Calculated properties

Formula & Symmetry & Theory & Remark & Result & measured \\
\hline
Gd$_{3}$O$_{4}$Br & P4/mmm & r²SCAN+rVV10 & the magnetic order is undecided & largest atomic magnetic moment 6.89 μB; μ$_{0M}$ 0.59 T; lowest energy among non-FM spin configurations, referenced to FM -4.4 meV per magnetic atom & - \\
LaLuO$_{3}$ & R$\bar{3}$c & HSE & - & theoretical smallest direct gap 5.68 eV; volumetric mass density 8.11 g cm⁻³ & LaLuO3 (perovskite, Pnma): optical gap = 5.6 eV \\